tetragonal Nb₄Mn in I4/m, no. 87, +3% biaxial strain in the (001) plane / r2SCAN / (001) out-of-plane strain -2.860 %
tetragonal magnesium boron nitride in P4/mmm, no. 123, +1.6% biaxial strain in the (001) plane / r2SCAN / (001) out-of-plane strain -0.566 %
tetragonal Pt₃RhCu₂Al₆ in I4mm, no. 107, +2% biaxial strain in the (001) plane / r2SCAN / (001) out-of-plane strain -2.201 %
tetragonal ordered BaHf₀.₅Zr₀.₅O₃ in P4/mmm, no. 123, -1.6% biaxial strain in the (001) plane / r2SCAN / (001) out-of-plane strain 0.879 %